crystal  symmetry  theory  Voigt–Reuss–Hill shear modulus [GPa]  Hill Young's modulus E_H [GPa]  elastic stiffness constant C11 [GPa]  elastic stiffness constant C12 [GPa]  elastic stiffness constant C13 [GPa]  elastic stiffness constant C33 [GPa]
BeAg2SnS4  I-42m, #121  PET-MAD-S 1.6 (machine-learned potential)  23.14  61.68  74.51  55.17  48.45  103.3
LaTiAl2O6  P-3m1, #164  MACE-MPA-0 (machine-learned potential)  55.73  149.1  184.4  114.0  144.5  242.0